Calculated properties

Within r²SCAN, La2NiPdPt8 (#191) is found to have a mean atomic volume of 18.2 Å³/atom.
Within BEEF-vdW, ordered Mg0.25Hg0.75Se (#7) (+2% strain along the [001] axis, no transverse cell relaxation) is found to have a strain energy of 2.147 meV per atom and a uniaxial tensile stress (negative in compression) of 1.138 GPa.